DFT results

In the lab, NdO(OH) (P21/m) shows a density of 5840 kg/m³ (monoclinic). NdO(OH) (P21/m) was studied in r²SCAN, where its mass per unit volume equals 5.84 g/cm³ and its energy relative to the most stable decomposition products equals -27 meV atom⁻¹.
Within r²SCAN+U, CrF3 (R-3c) is found to have a V/N of 11.6 Å³/atom.
Na3PdO2 (Ibam, orthorhombic) was studied in r²SCAN, where its heat of formation equals -1.13 eV per atom.
Mg5SnTe3 (R3m, rhombohedral) was studied in r²SCAN, where its magnetic moment equals 0.00 Bohr magnetons per atom.
Hf2IBr3 (Pmn21, orthorhombic) was studied in HSE, where its theoretical band gap equals 1.17 eV.
Within PBEsol against the same mixture, Pb2Th3O8 (I4/mmm, tetragonal) (compare: mixture) is found to have an E(compound) − E(competing-phase mixture) in PBEsol of 21 meV atom⁻¹.
Within r²SCAN, Fe6InGaH2 (Fm-3m, cubic) is found to have a magnetic moment of 1.52 Bohr magnetons per atom.
Within GGA-PBE, YOs2IrB2 (Cmmm, orthorhombic) is found to have a shear modulus of 126 GPa and a modulus of elasticity of 324 GPa.
Within HSE, chalcopyrite InAlAs2 (I-42d, tetragonal) is found to have a theoretical E_g (direct) of 1.64 eV.
Nd2ZnO4 (I-4m2, tetragonal) was studied in r²SCAN (remark: 4f levels left out), where its theoretical band gap equals 2.16 eV.
NaCdCl3 (R-3) was studied in r²SCAN+rVV10, where its heat of formation equals -1.71 eV per atom.
KZnSb5O12 (R-3m) was studied in r²SCAN, where its heat of formation equals -1.32 eV per atom.
CrSbTe (P21/c, monoclinic) was studied in r²SCAN+rVV10, where its magnetic moment equals 1.01 Bohr magnetons per atom.
Within r²SCAN+U, NiSnF6 (R-3) is found to have a mass per unit volume of 4.68 g/cm³ and an energy relative to the most stable decomposition products of -72 meV atom⁻¹.
Within r²SCAN, Ra9Pr4W11O48 (P1, triclinic) is found to have a V/N of 17.0 Å³/atom.
Within r²SCAN+U, CsFe2AuO5 (Cmme, orthorhombic) is found to have a heat of formation of -1.22 eV per atom.
Nd2ScSi2 (P4/mbm, tetragonal) was studied in GGA-PBE, where its heat of formation equals -0.71 eV per atom.
Within r²SCAN, LaCuF6 (R-3m, rhombohedral) is found to have a heat of formation of -3.05 eV per atom.
Ca2Au2In (P4/mbm, tetragonal) was studied in r²SCAN, where its V/N equals 24.3 Å³/atom.
Cd2P2O7 (C2/m) was studied in r²SCAN+U, where its theoretical band gap equals 3.74 eV.
Cu3MnRu4O12 (Im-3, cubic) was studied in r²SCAN, where its V/N equals 10.1 Å³/atom.
LaHfN2F (Imma, orthorhombic) was studied in HSE, where its V/N equals 14.4 Å³/atom.
Within r²SCAN, NaCo3CrS5 (R3m) is found to have a largest site-resolved magnetic moment of 2.76 μ_B, a μ_0M of 0.00 T and an energy by which FM order is favored over the best competing order of -125 meV per magnetic atom.
Within r²SCAN+U, KCo2O4 (P21/m, monoclinic) is found to have a mass per unit volume of 4.27 g/cm³.
RbCuMnF6 (C2/c, monoclinic) was studied in r²SCAN+rVV10, where its V/N equals 14.8 Å³/atom.
In experiments on CdSe (P63mc), the band gap is 1.73 eV (wurtzite). wurtzite CdSe was studied in G₀W₀@r²SCAN, where its min. E_g^dir (G0W0, r2SCAN start) equals 1.82 eV and its r2SCAN-based G0W0 direct–fundamental gap difference equals 0.00 eV.
YZnAsTe (P3m1, trigonal) was studied in HSE06 with spin-orbit coupling, where its HSE06 direct–fundamental gap difference including SOC equals 0.51 eV and its decrease in the HSE06 bandgap on including SOC equals 0.25 eV.
HgHfF6 (P-6) was studied in HSE, where its theoretical band gap equals 5.75 eV.
Within HSE, Cs5Sc3Sb2Te10 (C2/m, monoclinic) is found to have a theoretical E_g (direct) of 1.68 eV.
Within PBEsol+DMFT at 600 K, CoTeO3 (R-3, rhombohedral) (double counting: following, kelvin: 600) is found to have a magnetic-ion share of the DMFT DOS at the gap edge where that share is smaller (0 if gapless or if a wide band sets the gap) of 9 % and an average long-lived magnetic moment of the Co atoms from DMFT of 2.8 μ_B.
Within r²SCAN+D4, AgBiS2 (P3m1, trigonal) is found to have a magnetic moment of 0.00 Bohr magnetons per atom.
Within HSE06+D3, Sn4Se3S (Pm, monoclinic) is found to have a heat of formation of -0.51 eV per atom.